Calculated properties

DFT-LDA run on MoCoAl10 (space group R-3) finished: heat of formation = -0.1 eV/atom
GGA-PBE run on NaScSTe (space group R3m, no. 160), R3m order with 50% unlike pairs finished: heat of formation = -1.4 eV/atom
GGA-PBEsol run on Y6ScAlN8 (space group C2/m, no. 12) finished: heat of formation = -1.7 eV/atom
GGA-PBEsol run on Zr2PtNiSn2 (space group R3m, no. 160) finished: heat of formation = -0.9 eV/atom
rev-vdW-DF2 run on PtWS2Te2 (space group P3m1, no. 156) finished: heat of formation = -0.3 eV/atom
r²SCAN run on MnPtIn (space group P63/mmc, no. 194) (remark: doubtful: it includes the strain energy of another functional's geometry) finished: heat of formation = -0.5 eV/atom
GGA-PBEsol run on VPt2Si3 (space group Pmc21, no. 26) finished: heat of formation = -0.7 eV/atom
GGA-PBEsol run on MgZnS2 (space group Cm, no. 8) finished: heat of formation = -1.1 eV/atom
r²SCAN run on AgCu4Al5 (space group C2/m, no. 12) (remark: doubtful: it includes the strain energy of another functional's geometry) finished: heat of formation = -0.2 eV/atom
MACE-MPA-0 (machine-learned potential) run on Co6TiSiGe5 (space group P6mm) finished: heat of formation = -0.3 eV/atom
GGA-PBEsol run on SrCdS2O8 (space group Amm2, no. 38) finished: heat of formation = -1.9 eV/atom
DFT-LDA run on Co2NiAg (space group Pmm2, no. 25) (remark: doubtful: it includes the strain energy of another functional's geometry) finished: heat of formation = 0.3 eV/atom
DFT-LDA run on CrTiCN (space group Cm, no. 8) (remark: doubtful: it includes the strain energy of another functional's geometry) finished: heat of formation = -0.9 eV/atom
GGA-PBE run on MgSnTa2O8 (space group Amm2) finished: heat of formation = -2.3 eV/atom
GGA-PBEsol run on Al5Co2MnNi2 (space group P4/mmm, no. 123) finished: heat of formation = -0.6 eV/atom
GGA-PBEsol run on In3NPAs (space group P3m1, no. 156) finished: heat of formation = 0.0 eV/atom
GGA-PBE run on Na3PS2Se2 (space group P21) (remark: doubtful: it includes the strain energy of another functional's geometry) finished: heat of formation = -0.8 eV/atom
revTPSS run on wurtzite SiC, started as wurtzite (remark: doubtful: it includes the strain energy of another functional's geometry) finished: heat of formation = -0.4 eV/atom [observed: SiC (β, cubic, F-43m): formation enthalpy = -65.3 kJ/mol, or -0.338 eV/atom (298 K)]
PBE+U run on RbMnAsO4 (space group Pnma) finished: heat of formation = -2.0 eV/atom
PBE+U run on Y2CoMnO6 (space group P21/c) finished: heat of formation = -2.9 eV/atom
r²SCAN run on TiNbN2 (space group I41/amd, no. 141) finished: heat of formation = -1.6 eV/atom
r²SCAN run on PbZn5STe5 (space group P3m1, no. 156) finished: heat of formation = -0.5 eV/atom
GGA-PBEsol run on W3TaSi8 (space group P2/m) finished: heat of formation = -0.5 eV/atom
PET-OMat-S (machine-learned potential) run on half-Heusler AuMnSn finished: heat of formation = -0.1 eV/atom
SevenNet-0 (machine-learned potential) run on KNaNb2O6 (space group R3, no. 146) finished: heat of formation = -2.5 eV/atom
PBE+D3(BJ) run on inverse perovskite Ba3PbO finished: heat of formation = -1.4 eV/atom
PBE+U run on KNaMn2F7 (space group Imma, no. 74) finished: heat of formation = -3.0 eV/atom
PET-MAD-S 1.6 (machine-learned potential) run on Ta2Nb2MoC5 (space group R-3m, no. 166) finished: heat of formation = -0.6 eV/atom
PET-OMat-S+D3(BJ) (machine-learned potential) run on Zn3HgSe4 (space group Pm, no. 6) finished: heat of formation = -0.5 eV/atom
GGA-PBEsol run on SrCaF4 (space group Fd-3m) finished: heat of formation = -4.0 eV/atom
optB88-vdW run on PtPdNiSi6 (space group Imm2) finished: heat of formation = -0.2 eV/atom
r²SCAN run on Hg2PCl (space group P3m1, no. 156) finished: heat of formation = -0.2 eV/atom